First-principles data

Within GGA-PBEsol, Cd2NF (Fd-3m) (on the lattice of Ca2NF) is found to have a density of electronic states g(E) within roughly 0.4 eV on either side of the Fermi level of 0.274 states/eV per atom.
Within EAM (force field), Pt3PdNi4 (#99) is found to have a C44 of 87.91 GPa, a ν_VRH of 0.370, a longitudinal acoustic velocity (polycrystalline average) of 4.275 km s⁻¹, a transverse sound velocity vt of the polycrystalline aggregate of 1.939 km s⁻¹ and a θD from the mean sound velocity of 279.0 K.
Within GGA-PBEsol, Y2FeO4 (I4/mmm) (at 4 GPa) is found to have a density of electronic states g(E) within roughly 0.2 eV on either side of the Fermi level of 0.271 states/eV per atom, a spin polarisation in the vicinity of the Fermi level of -65.97 % and a largest single-site spin moment (m_max) of 2.239 μ_B.
Ti2V3N5 (P-6m2) was studied in mTASK, where its net magnetic moment μ equals 0.21 μ_B/atom.
Zn2GaAl (#12) was studied in HSE06 (remark: doubtful: it relaxed to a cell whose proportions differ from the given one's by over 8%), where its lowest zone-center optical phonon frequency (negative if imaginary) equals 57.57 1/cm.
Cs2RbKCd4P4 (#12) (+2% biaxial strain parallel to (010)) was studied in r²SCAN, where its orientationally averaged effective hole mass (harmonic average) equals 0.120 m₀, its strain energy equals 4.310 meV per atom and its average in-plane stress (tensile positive) equals 1.210 GPa.
Zr2Ti3Ge4 (P21/c) (+2.4% biaxial strain in the (001) plane) was studied in PET-OMat-S (machine-learned potential), where its strain energy equals 16.22 meV per atom and its average in-plane stress (tensile positive) equals 6.013 GPa.
Within r²SCAN, Cu2HgGeSe3Te (#8) (uniaxial [010] strain of +2.4%) is found to have a largest Cu–ligand distance in the first coordination shell of 2.569 angstrom and a mean lateral strain ε_lat of -0.791 %.